compound & space group & method & remark & result \\
\hline
Sr$_{2}$CoZnO$_{2}$Se$_{2}$ & P3m1 & BLYP & not the ground state; doubtful: the gap is so narrow that the bands may be inverted & hole eff. mass (directional harmonic avg.) 0.542 m_e \\
ordered Sn$_{0.25}$Ge$_{0.5}$Si$_{0.25}$O$_{2}$ & C2/m & MS-PBEl & - & hole eff. mass (directional harmonic avg.) 1.379 m_e \\
SrCaSb (strontium calcium antimonide) & I4/mmm & r²SCAN & - & hole eff. mass (directional harmonic avg.) 1.497 m_e \\
ZnAlGaSe$_{2}$STe & P1 & GGA-PBEsol & - & hole eff. mass (directional harmonic avg.) 0.308 m_e; Hill-averaged shear modulus G$_{H}$ 24.39 GPa; Hill Young's modulus E$_{H}$ 61.20 GPa; Poisson's ratio (Hill) 0.255; longitudinal wave velocity of the polycrystalline aggregate 3.986 km/s \\